Simulation summary

[PBEsol] beta-Si3N4 (space group P63/m), started as P63: density = 3.177 g/cm³, mean distance to the nearest neighbour = 1.737 Å, lattice constant a = 7.627 Å, lattice constant c = 2.911 Å, shortest distance from Si to another atom = 1.734 Å; vs lab value: density 3.2 g/cm³ (ceramic, hot-pressed, >95% Si3N4), a = 7.606, c = 2.909 Å (β)
[PBEsol] half-Heusler FeNbSb, +1.5% uniaxial deformation along [001]: density = 8.715 g/cm³, mean distance to the nearest neighbour = 2.558 Å, shortest distance from Sb to its first shell of neighbours = 2.558 Å, longest distance from Sb to its first shell of neighbours = 2.558 Å, mean transverse strain = -0.343 %
[PBE] orthorhombic Al4TiW (space group F222): density = 5.881 g/cm³, mean distance to the nearest neighbour = 2.687 Å, lattice constant a = 5.020 Å, lattice constant b = 8.389 Å, lattice constant c = 9.107 Å, mean distance from the W site to its 10 nearest neighbours = 2.782 Å
[PBEsol] tetragonal Ba2O6SnTi (space group P4/mmm): density = 6.659 g/cm³, mean distance to the nearest neighbour = 2.166 Å, lattice constant a = 4.068 Å, lattice constant c = 8.098 Å, mean distance from the Ba site to its first shell of neighbours = 2.864 Å